Computed values

Compound	Space group	Case	Functional	Surface energy per unit area [J/m²]
LaFe4Al8	P1	(10-1) surface plane	r2SCAN	1.4
Y3FeNi	C2/m	(20-1) surface plane	r2SCAN	0.9
V4MnFe3	P4/mmm	(113) surface plane	r2SCAN	2.8
Ti2MnCo	Fm-3m	(111) surface plane	r2SCAN	2.3
MgMnCo3Ge	P63mc	(10-11) surface plane	r²SCAN+rVV10	2.0
Mn2CoBe	P42/mnm	(110) surface	r2SCAN	2.0
molybdenum sesquioxide	P4/mbm	(100) surface plane	r2SCAN	0.7
CeY2Fe9	R-3m	(01-12) surface	r2SCAN	1.6
S	Pnnm	(011) surface	r²SCAN+rVV10	0.1
MnTh2N3	Immm	(110) surface plane	r2SCAN	1.4
CsInO2	I-42d	(101) surface	r²SCAN+rVV10	0.9
V3BO	Cmcm	(010) surface	r2SCAN	2.1